Calculated properties

La2YNbO7 (space group Ama2) / r²SCAN / hole effective mass mh* harmonically averaged over directions: 1.708 m0